First-principles data

With r2SCAN-D4//ωB97X-D3(BJ), we obtain for the gas-phase dissociative electron attachment e⁻ + Zn(acac)2 → Zn(acac)⁻ + acac (acac: acetylacetonato) (remark: not checked against measurements) a thermodynamic threshold energy at 0 K of 2.95 eV.
Calculations on the wet-etch step in which aqueous OH⁻ breaks the Si-Ge bond of the SiGe cluster model SiH3-GeH3 (extra explicit waters: 3, etchant: 1 M, mechanism: associative) with ωB97M-V/SMD//B3LYP-D4 (remark: this method missed its lab check; ωB97M-V's barriers for Ge and SiGe are far above those from measured etch rates) yield a gas-phase electronic energy component of the Gibbs free energy of activation at 25 °C of -67.6 kJ/mol, a continuum solvation term of the activation Gibbs energy ΔG‡ at 25 °C of 54.8 kJ/mol, a vibrational zero-point term in the activation Gibbs energy at T = 25 °C of 12.4 kJ/mol, a thermal enthalpy term in the activation free energy at 25 °C of -3.4 kJ/mol and an activation entropy term −TΔS‡ at 25 °C of 56.6 kJ/mol.
Calculations on orthorhombic Zn16Ti in Cmcm with optB88-vdW//rev-vdW-DF2 (remark: not checked against measurements) yield an E_form of -0.05 eV atom⁻¹.
Calculations on Ta(CH3)3(ads) on nitrogen-terminated ε-TaN(10-11) with rev-vdW-DF2 (remark: this method missed its lab check) yield an E_f [reference phases: Ta(s), CH4(g), H2(g)] of 0.53 eV.